Simulation summary

According to GGA-PBEsol, TiN (under 6 GPa) has a DOS(EF) of 0.401 states/eV per atom and an average electron speed at the Fermi level of 7.449 10⁵ m/s.
According to optB86b-vdW, Ti4GaAl3 [Pmmm] (+1.5% biaxial strain in the (010) plane) has a DOS(EF) of 0.864 states/eV per atom.
At the PBEsol+D3 level, Au2ZnSnTe4 [I-42m] ([110]–[001] shear strain: +1.12%) shows a DOS(EF) of 0.212 states/eV per atom.
According to GGA-PBEsol, NiAs-type PtSn [P63/mmc] has a DOS(EF) of 0.387 states/eV per atom and an average electron speed at the Fermi level of 9.417 10⁵ m/s.
According to GGA-PBEsol, TaNbC2 [P-6m2] (remark: doubtful) has a DOS(EF) of 0.491 states/eV per atom and an average electron speed at the Fermi level of 5.610 10⁵ m/s.
According to PBE+rVV10L, Cu3CoNi2P3 [Amm2] (-0.5% isotropic strain within the (010) plane) has a DOS(EF) of 0.523 states/eV per atom.
According to r²SCAN, Ta3Ru3Ge2Si [P-6] has a DOS(EF) of 0.666 states/eV per atom.
According to GGA-PBE, AsCu3 [Pm-3m] (remark: doubtful) has a DOS(EF) of 0.295 states/eV per atom and an average electron speed at the Fermi level of 9.161 10⁵ m/s.
At the r²SCAN level, dhcp Al [P63/mmc] (remark: doubtful) shows a DOS(EF) of 0.356 states/eV per atom and an average electron speed at the Fermi level of 12.37 10⁵ m/s.
According to r²SCAN+rVV10, Ti2Se2STe [P3m1] has a DOS(EF) of 0.465 states/eV per atom.
At the GGA-PBE level, alpha-Ta2C [P-3m1] (-1.2% isotropic strain within the (0001) plane) shows a DOS(EF) of 0.240 states/eV per atom.
At the GGA-PBEsol level, LaGa2 [P6/mmm] shows a DOS(EF) of 0.518 states/eV per atom and an average electron speed at the Fermi level of 4.839 10⁵ m/s.